{"compound": "KCrO2", "space_group": "P63/mmc", "method": "DFT (PBE)", "ρ [g cm⁻³]": 4.18, "atomisation energy per atom [eV per atom]": 4.57}
{"compound": "CaPtO3", "space_group": "Cmcm", "method": "DFT (PBE)", "ρ [g cm⁻³]": 7.99, "signed distance to the hull of all other phases (positive above) [meV atom⁻¹]": 12, "atomisation energy per atom [eV per atom]": 4.94}
{"compound": "Ag1 Pt2 Rb3", "space_group": "Ibam, #72", "method": "r2SCAN+rVV10", "ρ [g cm⁻³]": 5.85, "atomisation energy per atom [eV per atom]": 2.69}
{"compound": "Be3 Cu1", "space_group": "P-4m2, #115", "method": "DFT (PBE)", "ρ [g cm⁻³]": 4.29, "signed distance to the hull of all other phases (positive above) [meV atom⁻¹]": 2, "atomisation energy per atom [eV per atom]": 3.79, "electronic density of states at the Fermi level N(EF) [per eV per atom]": 0.12}
{"compound": "CdGaF5", "space_group": "Immm", "method": "DFT (r2SCAN)", "ρ [g cm⁻³]": 4.71, "signed distance to the hull of all other phases (positive above) [meV atom⁻¹]": 27, "atomisation energy per atom [eV per atom]": 3.89}
{"compound": "Cr1 Li1 Mn1 O4", "space_group": "Imma, #74", "method": "DFT (r2SCAN)", "ρ [g cm⁻³]": 4.34, "signed distance to the hull of all other phases (positive above) [meV atom⁻¹]": -32, "atomisation energy per atom [eV per atom]": 5.12}
{"compound": "Cu1 Mo3 S4", "space_group": "P-1, #2", "measured": "Cu1 Mo3 S4 (rhombohedral Chevrel phase, R-3): density = 5.82 g/cm³", "method": "r2SCAN+rVV10", "ρ [g cm⁻³]": 5.91, "signed distance to the hull of all other phases (positive above) [meV atom⁻¹]": 29, "atomisation energy per atom [eV per atom]": 5.02, "electronic density of states at the Fermi level N(EF) [per eV per atom]": 0.56}
{"compound": "La1 Pt2 Si1", "space_group": "Pnma, #62", "method": "DFT (r2SCAN)", "ρ [g cm⁻³]": 12.05, "signed distance to the hull of all other phases (positive above) [meV atom⁻¹]": 84, "atomisation energy per atom [eV per atom]": 6.14, "electronic density of states at the Fermi level N(EF) [per eV per atom]": 0.29}
{"compound": "H4 In1 Li1", "space_group": "I41/a, #88", "method": "DFT (r2SCAN)", "ρ [g cm⁻³]": 3.08, "signed distance to the hull of all other phases (positive above) [meV atom⁻¹]": 153, "atomisation energy per atom [eV per atom]": 2.22}
{"compound": "spinel cobalt manganite", "method": "DFT (r2SCAN)", "ρ [g cm⁻³]": 5.18, "signed distance to the hull of all other phases (positive above) [meV atom⁻¹]": -5, "atomisation energy per atom [eV per atom]": 5.07, "electronic density of states at the Fermi level N(EF) [per eV per atom]": 0.07}
{"compound": "Cs2 F2 O2 Sn1", "space_group": "I4/mmm, #139", "method": "r2SCAN+rVV10", "ρ [g cm⁻³]": 5.90, "signed distance to the hull of all other phases (positive above) [meV atom⁻¹]": 97, "atomisation energy per atom [eV per atom]": 4.19}
{"compound": "H1 P1 U1", "space_group": "P-6m2, #187", "method": "r2SCAN+rVV10", "ρ [g cm⁻³]": 9.47, "atomisation energy per atom [eV per atom]": 4.88, "electronic density of states at the Fermi level N(EF) [per eV per atom]": 0.077}
{"compound": "Fe2 O5 P1", "space_group": "I41md, #109", "measured": "Fe2 O5 P1 (Pnma): density = 4.18 g/cm³ (single crystal, direct density measurement)", "method": "r2SCAN+U", "ρ [g cm⁻³]": 4.11}
{"compound": "Au3 V1", "space_group": "P4/mmm, #123", "method": "DFT (LDA)", "ρ [g cm⁻³]": 17.05, "electronic density of states at the Fermi level N(EF) [per eV per atom]": 0.76}
{"compound": "Ag3O", "space_group": "P-31m", "method": "DFT (r2SCAN)", "ρ [g cm⁻³]": 9.25, "signed distance to the hull of all other phases (positive above) [meV atom⁻¹]": -17, "atomisation energy per atom [eV per atom]": 2.99, "electronic density of states at the Fermi level N(EF) [per eV per atom]": 0.14}
{"compound": "Be4 Ni5 P1", "space_group": "C2/m, #12", "method": "DFT (r2SCAN)", "ρ [g cm⁻³]": 6.57, "signed distance to the hull of all other phases (positive above) [meV atom⁻¹]": 34, "atomisation energy per atom [eV per atom]": 4.62, "electronic density of states at the Fermi level N(EF) [per eV per atom]": 0.46}
{"compound": "CsV3O8", "space_group": "P-3m1", "method": "DFT (r2SCAN)", "ρ [g cm⁻³]": 3.29, "signed distance to the hull of all other phases (positive above) [meV atom⁻¹]": 55, "atomisation energy per atom [eV per atom]": 5.60}
{"compound": "K1 Mg1 Sb1", "space_group": "P4/nmm, #129", "method": "rev-vdW-DF2", "ρ [g cm⁻³]": 3.25, "signed distance to the hull of all other phases (positive above) [meV atom⁻¹]": -153}
{"compound": "strontium superoxide", "space_group": "I4/mcm, #140", "method": "DFT (r2SCAN)", "ρ [g cm⁻³]": 3.27, "signed distance to the hull of all other phases (positive above) [meV atom⁻¹]": 88, "atomisation energy per atom [eV per atom]": 3.81}
{"compound": "As2 Co1 O6 V1", "space_group": "P4122, #91", "method": "r2SCAN+U", "ρ [g cm⁻³]": 3.52, "signed distance to the hull of all other phases (positive above) [meV atom⁻¹]": 87}
{"compound": "Ba3 Gd2 O9 Sc2", "space_group": "R32, #155", "method": "DFT (r2SCAN)", "ρ [g cm⁻³]": 6.29, "signed distance to the hull of all other phases (positive above) [meV atom⁻¹]": -3, "atomisation energy per atom [eV per atom]": 6.44}
{"compound": "RbTlO2", "space_group": "R-3m", "method": "DFT (r2SCAN)", "ρ [g cm⁻³]": 7.94, "signed distance to the hull of all other phases (positive above) [meV atom⁻¹]": -65, "atomisation energy per atom [eV per atom]": 3.25}
{"compound": "O4 Si1 Ta1", "space_group": "I41/amd, #141", "method": "DFT (r2SCAN)", "ρ [g cm⁻³]": 7.12, "signed distance to the hull of all other phases (positive above) [meV atom⁻¹]": 174, "atomisation energy per atom [eV per atom]": 6.80}
{"compound": "alpha-cobalt diiodide", "space_group": "P-3m1, #164", "measured": "density = 5.68 g/cm³ (α)", "method": "r2SCAN+U", "ρ [g cm⁻³]": 5.19, "signed distance to the hull of all other phases (positive above) [meV atom⁻¹]": -276}